First-principles data

formula, case, method, remark, result
gas-phase dissociation Ta(NtBu)Cl3 → TaCl3 + NtBu, -, r2SCAN-D4//ωB97X-D3(BJ), not checked against measurements; a ground state's spin is unsure, bond dissociation energy at 0 K 6.14 eV
zinc blende GaN with Mg on 16.7% of the cation sites and Hf on 16.7% of the cation sites, "stress-free, one quasi-random Ga32Mg8Hf8N48 cell", LDA, not checked against measurements, energy relative to the wurtzite phase 21.7 meV per formula unit